Computed values

CrMoN2 (P-3m1) / DFT-PBE (remark: doubtful) / mean atomic volume: 9.1 Å³ per atom